First-principles data

Within DD-PBE0 on HSE06 geometries, a Lu-for-Hf substitution adjacent to a C-for-O substitution in monoclinic HfO2 (charge 0, spin 1/2, on the O site with 3 Hf at a mean 2.08 Å, about C1 symmetry, nucleus: Hf with 6 O at 2.07 to 2.27 Å and 1 C at 2.22 Å, 2.22 Å from the atom with the most spin) (remark: the isotropic part lacks core polarization) is found to have an isotropic ¹⁷⁷Hf hyperfine coupling a of -19.5 MHz and an axial ¹⁷⁷Hf hyperfine coupling b (A∥ = a + 2b) of 1.27 MHz.
A N vacancy adjacent to an Al-for-Si substitution in sinoite (Si2N2O) (charge 0, C1 symmetry) was studied in HSE06 at r2SCAN's lattice, where its bond length Al-O (at the defect) equals 1.669 Å.
Within hybrid DFT (HSE06), a-In-Sc-O (In:Sc = 5:1) containing an H_i defect (mean over sites, Fermi level at the conduction band minimum, against ½H2) (remark: a learned potential made the glass; not checked against measurements; some of its traps are shallow in r2SCAN, and may ionise in a larger cell) is found to have a formation energy (charge -1) of 0.71 eV.
Within DFT (PBEsol), a Cr substitutional in diamond-cubic Ge [Fd-3m, no. 227] (neutral, 2 unpaired electrons) (remark: from a small supercell, whose images affect the defect strongly; the host's gap nearly or wholly closes in this functional; sensitive to a small gap between the defect's levels) is found to have a stretching force constant between Cr and Ge (the 4 nearest Ge) of 7.1 eV/Å².
outward migration of atomic sulfur at the silicon-terminated (011) surface of PtSi (axes b < a < c, 1.3 S atoms/nm², from its most stable site up to 2.37 Å deep to that on the surface) was studied in r2SCAN+rVV10 + harmonic transition-state theory on rescaled rev-vdW-DF2 geometries and vibrations (remark: not checked against measurements; a host atom moved far off its site; metastable, as a structure with a displaced host atom lies lower; the saddle leads to a state with a displaced host atom), where its log10 of the rate constant in s⁻¹ (200 °C) equals 12.2, its log10 of the rate constant in s⁻¹ (300 °C) equals 12.4 and its log10 of the rate constant in s⁻¹ (400 °C) equals 12.5.
V_O + N near the interface of a-HfO2 on a-SiO2 (5.5 Å into the amorphous HfO2 from interface 1) was studied in HISS (remark: one site in one model; a lower structure may be missing; not checked against measurements), where its passivation reaction energy (negative if exothermic) exchanging atoms with N2 molecules (Fermi level at mid-gap of amorphous HfO2) equals 1.54 eV and its passivation reaction energy (negative if exothermic) from NH3, releasing 3/2 H2 (Fermi level at mid-gap of amorphous HfO2) equals 2.77 eV.
a Nb monomer on Ta(100) was studied in RPBE (remark: the same calculation in r2SCAN+rVV10 missed its lab check on barriers), where its hopping diffusion barrier in the easiest direction equals 0.827 eV.
Within r2SCAN+rVV10//rev-vdW-DF2, NiCp2 adsorbed on Al-terminated Ni2Al3(10-11) (remark: the same calculation in rev-vdW-DF2 missed its lab check) is found to have an adsorption energy (negative if bound) of -1.60 eV and a formation energy (against Ni(s), CH4(g) and H2(g)) of 12.46 eV.